DFT results

CuRu2 (space group I4/mmm)
functional: HSE06
DOS within ~0.2 eV of EF: 0.523 states/eV per atom
mean Fermi velocity ⟨vF⟩: 6.386 10⁵ m/s

Co2HfSi2 (space group I4/mmm)
functional: PBEsol
DOS within ~0.2 eV of EF: 0.506 states/eV per atom

AuGa2SnSr (space group Imm2)
functional: BLYP
DOS within ~0.2 eV of EF: 0.338 states/eV per atom

HfSn2 (space group I4/mmm), on the lattice of NbSn2
functional: LDA
DOS within ~0.2 eV of EF: 0.842 states/eV per atom
mean Fermi velocity ⟨vF⟩: 5.045 10⁵ m/s